Simulation summary

Formula, Space group, System, Method, Remark, Result
the gas-phase reaction Al(CH3)3 + cyclo[OSiH2OSiH2OSiH2OSiH2] → Al(OSiH2OSiH2OSiH2OSiH2CH3)(CH3)2, -, second reactant: a molecular model of a siloxane ring of four Si; surface modeled: silica, ωB97M-V//ωB97X-D3(BJ), not checked against measurements, ΔH‡(298 K) relative to separated reactants on the singlet surface 19.3 kJ/mol
β-Si3N4(0001) with 6.0 NH2 and 6.0 NH per nm², -, "surface N atom (bonded to Si, and to Mo of the adsorbate; accepting an H bond from N; 0.1 Å below the adsorbate-free surface's top heavy atom) beside the adsorbed product of the step N-H* + MoF6 → N-MoF5* + HF, coverage 0.67 per nm²", r2SCAN on r2SCAN+rVV10 geometries, the product may have lower forms, Bader atomic charge q(N) in the electronic ground state -1.47 e
gas-phase dissociative ionization e⁻ + InMe(OMe) → InMe + OCH3⁺ (rearranged) + 2 e⁻, -, -, PBE0-D3(BJ)//ωB97X-D3(BJ), not checked against measurements, thermochemical onset at 0 K 9.13 eV
amorphous SiO2 with 4.1 OH per nm², -, "reaction O-H* + AlMe3 → O-AlMe2* + CH4 (AlMe3 = trimethylaluminium) at a full inhibitor layer of bis(dimethylamino)dimethylsilane (bound by SiMe2(NMe2)2 + H* → SiC4H12N* + C2H7N; 2.1 per nm²), 1.45 nm² cell", HSE06-D3(BJ)//r2SCAN+rVV10, not checked against measurements; one patch of a glass that a learned potential made; the slab has a lower form, "transition-state energy relative to the separated reactants 0.09 eV; activation energy from the adsorbed state 1.30 eV; TS energy on the inhibited surface relative to that on the uninhibited surface, each at its best site 0.97 eV; reaction energy before product desorption, relative to the separated reactants -1.54 eV; E(separated products) − E(separated reactants) -1.67 eV"
interstitial hydrogen just below the silicon-terminated (011) surface of IrSi, -, "axes b < a < c, 1.3 H atoms/nm², most stable site 2.15 to 4.3 Å deep", BEEF-vdW on rescaled rev-vdW-DF2 geometries, the same calculation in rev-vdW-DF2 missed its lab check on pure metals, absorption energy per H atom with respect to H2 gas (negative when exothermic) 0.87 eV; energy with respect to surface-adsorbed H 1.11 eV
isolated neutral O–K atom pair, -, "lowest-energy electronic solution found, vs. two non-interacting atoms", scalar-relativistic MP2, not checked against measurements, two-body interaction energy at 0.1 Å separation 11204.9 eV; two-body interaction energy at 0.125 Å separation 7868.8 eV; two-body interaction energy at 0.15 Å separation 5807.6 eV; two-body interaction energy at 0.2 Å separation 3431.7 eV; two-body interaction energy at 0.25 Å separation 2160.0 eV; two-body interaction energy at 0.3 Å separation 1432.6 eV
vacuum-separated ZrO2 (112) slab containing 8 cation planes and constructed from the tetragonal structure (space group P42/nmc), -, "pristine surface, indexed using lattice parameters 3.6, 3.6 and 5.2 Å", r2SCAN+rVV10, not checked against measurements; it may have no barrier to the lower form; only metastable, surface formation energy (mean of both faces) 1.94 J m⁻²; relative energy with the bulk monoclinic (P21/c) phase set to zero 621.1 meV per cation; energy relative to the most stable structure found for this film 40 meV per cation; abs(E_vac(top face) − E_vac(bottom face)) 0.02 eV
the gas-phase reaction TiCp(OMe)3 + H2 → TiCpH(OMe)2 + MeOH, -, -, transition-state theory on PBE0-D3(BJ), not checked against measurements, base-10 logarithm of the per-molecule reaction rate in s⁻¹ at 200 °C and p(co-reactant) = 100 Pa -11.8; base-10 logarithm of the per-molecule reaction rate in s⁻¹ at 300 °C and p(co-reactant) = 100 Pa -9.1; base-10 logarithm of the per-molecule reaction rate in s⁻¹ at 400 °C and p(co-reactant) = 100 Pa -7.3
amorphous InGaZnO4 quenched at 3 K/ps, -, "O vacancy holding two H (charge +1; as H2; the missing O was bonded to 1 In, 1 Ga and 1 Zn; nearest metals In at 2.1 Å, Zn at 2.4 Å, Zn at 2.9 Å, Ga at 3.0 Å and Ga at 3.2 Å)", HSE06, not checked against measurements; a learned potential made the glass; it may ionize in a larger cell, energy relative to the average of the two neighboring charge states (positive if this form is never stable) 1.01 eV
intermediate in the aqueous cleavage of the Ge-H bond of Ge(SiH3)F2-H (a cluster model of SiGe) by water, -, "3 further explicit waters, in pure water, associative path; at this point: adduct", ωB97M-V/SMD//B3LYP-D4, -, WBI(Ge–H_leaving) 0.90; IAO partial charge of the central Ge 1.09 e; IAO charge on the leaving H -0.12 e; new-bond Ge–O Wiberg index 0.65
Si(001)-(2×1):H surface, -, "band of the Ge-H stretch of GeH bonded to two Si (one mode per cell) at the reacting site after the step H* + H* → H2(g) (with both atoms from the first of two neighbouring top atoms that aren't dimerised (SiH-H and GeH-H); each site atom also has an outer H), 2.4 nm² surface cell", r2SCAN+rVV10, "not checked against measurements; this method's intensities are noisy on Si and Ge, and weak ones by twofold or more; the product may have lower forms", out-of-plane IR intensity per cell 25 km/mol
otherwise hydrogen-terminated 4H-SiC(0001) surface with steps one bilayer high, -, "reaction C2H4(g) → C2H4* (addition to dangling bonds; one C atom bonds to each site) at an atom of a step's edge and a top atom bonded to it (bare C and bare Si), 2.62 nm² supercell", ωB97M-V//r2SCAN+rVV10, not checked against measurements, "pre-reaction adsorption energy, negative when bound -0.70 eV; reaction energy ΔE, separated reactants → product -2.62 eV"
amorphous HfO2 with 6.7 OH per nm², -, "reaction [C6H5N]H* + Hf(NMe2)4 → [C6H5N]Hf(NMe2)3* + HNMe2 (Hf(NMe2)4 = tetrakis(dimethylamido)hafnium) at a full inhibitor layer of aniline (bound by aniline + OH* → C6H6N* + H2O; 4.2 per nm²), less one molecule per cell,, 1.19 nm² cell, gas at 10 Pa", transition-state theory on optB88-vdW//r2SCAN+rVV10, not checked against measurements; one patch of a glass that a learned potential made; with estimated vibrations, decadic logarithm of the rate coefficient in s⁻¹ for reaction out of the adsorbed state at 250 °C -2.6
Mo(CO)4* → Mo(CO)3* + CO* on Mo(110), -, -, r2SCAN+rVV10//rev-vdW-DF2, the same calculation in rev-vdW-DF2 missed its lab check, activation energy from the adsorbed reactant 0.25 eV
amorphous In-Ga-Zn-O (In:Ga:Zn = 4:1:1), -, metal with a share of the trapped electrons at an O vacancy (charge 0), HSE06 on r2SCAN geometries, such values missed their lab check; a learned potential made the glass; some sites aren't minima in HSE06, "absolute ⁷¹Ga C_Q (mean of 5 sites where that metal is Ga) 16.4 MHz; ⁷¹Ga QCC magnitude (C_Q), min. of 5 sites where the metal is Ga 11.7 MHz; absolute ⁷¹Ga C_Q (highest of 5 sites where that metal is Ga) 21.4 MHz; 1σ width of the distribution of ⁷¹Ga quadrupolar coupling magnitudes C_Q over 5 sites where that atom is gallium 3.4 MHz"
reaction Rh(acac)(CO)2(g) + Al(C2H5)3(g) → RhAl(s) + CH3CCC(CH3)O(g) + CH3CHO(g) + 2 C2H4(g) + 2 CO(g) + 2 H2(g), -, acac: acetylacetonate, RPBE//rev-vdW-DF2, "this method missed its lab check, putting depositions too far uphill", reaction energy without zero-point or thermal corrections 3.39 eV; reaction Gibbs energy at 200 °C with all gaseous species at partial pressures of 1 bar -1.38 eV; reaction Gibbs energy at 300 °C with all gaseous species at partial pressures of 1 bar -2.23 eV; reaction Gibbs energy at 400 °C with all gaseous species at partial pressures of 1 bar -3.07 eV
amorphous ternary oxide containing indium and gallium in a mole ratio of 3 to 1, -, "O atom (bonded to 4 In; 3.97 Å from the defect) at interstitial H (charge -1; as a hydroxyl; nearest metals In at 2.6 Å, In at 2.7 Å, In at 2.8 Å, In at 2.9 Å and In at 3.1 Å)", r2SCAN, "such values missed their lab check; a learned potential made the glass; it may ionize in a larger cell; metals trap two of the electrons, and in HSE06 such forms are almost never as stable as charge +1", ¹⁷O quadrupolar coupling constant C_Q -1.94 MHz; asymmetry ηQ of the quadrupole coupling tensor 0.77
cubic Cu, No. 225, "unsupported 0.62-nm-thick nanosheet with (111) faces, made, slab of 3 atomic layers, ordered O adlayer (9 atoms/nm²) on the top surface, 300 K, transport along [1-21]", r2SCAN, "not checked against measurements; magnetic here, unlike the bulk, perhaps spuriously; functionals differ widely on its moments", "ballistic conductance normalised to width 6.50 G₀/nm; Sharvin conductance per unit area 0.813 ×10¹⁵ S/m²; ratio of ballistic conductance per cross-sectional area to that of the bulk 0.721; CRTA conductivity divided by the bulk value at identical τ 0.441; majority-spin fraction of the ballistic conductance 58 %; G_bal/G_bal,clean along the same crystal direction 0.683"
interstitial H in amorphous In-Ga-Zn oxide (In:Ga:Zn = 1:1:2), -, mean over samples, HISS, "a learned potential made the glass; the activation energy is too high, to judge by measurements", "percolation threshold energy for long-range hopping above the most stable site, charge state +1 1.34 eV"
Ti(OtBu)4 adsorbed on bare C54-TiSi2(001), -, "non-dissociative adsorption, θ = 0.64 nm⁻²", rev-vdW-DF2, "not checked against measurements; partly dissociated, with a bond stretched by over 18%; the thin slab distorts; the surface is metastable, as it has a lower form", E_ads (negative for stable adsorption) -2.91 eV
single F-for-O substitution in an amorphous oxide with cation composition In:Ga:Zn = 1:3:6, -, "average of 7 sites where the defect anion has 1 Ga and 2 Zn neighbors, Fermi level at the CBM, relative to ½F2 and ½O2", HSE06, a learned potential made the glass; not checked against measurements, "E_form, charge state +1 -0.44 eV"
monoclinic CuAl, No. 12, "Ti replacing Al (Ti_Al), Al site, Wyckoff position 4i, nearest neighbor Cu at 2.43 Å, β = 125°", RPBE, not checked against measurements, "E_f − E_f,min for Ti sites, Cu-rich limit bounded by zero native defect formation energy 0.00 eV; E_f − E_f,min for Ti sites, Al-rich limit bounded by zero native defect formation energy 0.52 eV; formation energy relative to the most stable Ti site, at the midpoint of the chemical potential range 0.13 eV"
amorphous Al2O3 with 7.2 OH per nm², -, "reaction InMe3 → InMe2* + Me* (InMe3 = trimethylindium), 1.11 nm² cell", ωB97M-V//r2SCAN+rVV10, r2SCAN+rVV10 missed its lab check on barriers; includes a surface proton's move; one patch of a glass that a learned potential made; the slab has a lower form, activation energy from the adsorbed state 0.43 eV
bixbyite In2O3, Ia-3, "Ce on In's site, on the 24d site with 6 O neighbours at a mean 2.19 Å, with the pure elements as reservoirs", r2SCAN with HSE06 band edges, not checked against measurements, formation energy ΔEf with the Fermi level at the center of the bandgap -5.66 eV; preferred defect charge q with the electron chemical potential at mid-gap 1 e
"OH/H-terminated Ge(100)-(2×1) (one of each per dimer, all OH on the same side of the dimer row)", -, "band of the Hf-N stretch of N bonded to two C and Hf (mixed with the rock of CH3 bonded to C; rock of CH3 bonded to N; the highest in wavenumber of 3 such; one mode per cell) at the reacting site after the step O-H* + Hf(NEtMe)4 → O-Hf(NEtMe)3* + HNEtMe, 1.3 nm² surface cell", r2SCAN+rVV10, the product may have lower forms, vibrational frequency in the harmonic approximation 571 cm-1; harmonic band position after H → D exchange 498 cm-1
antiparallel bilayer of SnSe2 on ZrSe2 midway between AbC AcB and AbC BaC stacking, -, "sites labeled bottom to top, uppercase for anions and lowercase for cations, strained to the same lattice parameter", rev-vdW-DF2, not checked against measurements, electrostatic potential difference (vacuum above minus vacuum below) 20.5 mV
single Ag atom on freestanding 1H-WSe2 monolayer with two adjacent Se vacancies in the top Se layer, -, "deposited from above, final relaxed position, 79 atoms in the periodic sheet", r2SCAN+rVV10, -, HOMO energy relative to the vacuum level on the atom's side -4.46 eV; E_LUMO − E_vac (atom side) -4.08 eV
a polycrystalline CsCl-type IrAl interconnect line with a 0.5 nm nonconducting liner, -, "trench twice as deep as wide, 295 K, diffuse walls, grains as long as the conductor is wide", r2SCAN + a Boltzmann-Landauer line model, not checked against measurements; some of the line model's inputs missed their lab checks; the functionals differ widely on the bulk resistivity; the grain boundaries' resistance may not be converged, line resistance (8 nm trench width) 13800 Ω/μm; line resistance (10 nm trench width) 6740 Ω/μm; line resistance (15 nm trench width) 1890 Ω/μm; line resistance (20 nm trench width) 784 Ω/μm; line resistance (50 nm trench width) 51.9 Ω/μm
cubic ScNi2In, No. 225, r²SCAN geometry, r2SCAN+SOC + Boltzmann transport with a constant relaxation time, the same calculation in r2SCAN missed its lab check on Hall coefficients for a constant mean free path, low-field ordinary Hall constant at 295 K (positive if hole-like) 0.620 ×10⁻¹⁰ m³/C
rocksalt GaN co-doped with 2.08% Be on the cation sublattice and 2.08% O on the anion sublattice, -, "unstressed, disorder represented by a single Ga47BeN47O quasirandom cell", HSE06 on r2SCAN+rVV10 geometries, this method missed its lab check, calculated energy band gap (counting any defect levels) 2.04 eV
"hydrogenated amorphous silicon carbonitride (a-SiCN:H, 21 at.% H, Si46N32C26H28 cell)", -, "one H2O molecule, at rest in the deepest energy well of a single cell, centered 2.14 Å from the closest atom of the undisturbed matrix, with a closest contact of 2.00 Å between H and N", r2SCAN+rVV10, "the glass is a bond-switching model; for the intact gas, which may also react with the glass", 7th highest harmonic frequency from the guest-only partial Hessian 150 cm-1; 8th highest harmonic frequency from the guest-only partial Hessian 120 cm-1; 9th highest harmonic frequency from the guest-only partial Hessian 70 cm-1
bare Pt(111) slab, -, "reaction Hf(NMe2)4 → C8H23HfN4* + H* (by C-H scission; Hf(NMe2)4 = tetrakis(dimethylamido)hafnium) at a full inhibitor layer of butanethiol (bound by BuSH → C4H9S* + ½ H2; 5.4 per nm²), less one molecule per cell,, at a gas pressure of 10 Pa, in a 1.67 nm² simulation cell", transition-state theory on rev-vdW-DF2//r2SCAN+rVV10, "not checked against measurements; a product has no bond to the surface, and might desorb; an unconfirmed saddle; assumes that the H is carried off; with estimated vibrations", "base-10 logarithm of the per-site net rate in s⁻¹ at 150 °C, assuming no competing reactions -20.6; base-10 logarithm of the per-site net rate in s⁻¹ at 250 °C, assuming no competing reactions -17.9; base-10 logarithm of the per-site net rate in s⁻¹ at 350 °C, assuming no competing reactions -15.9"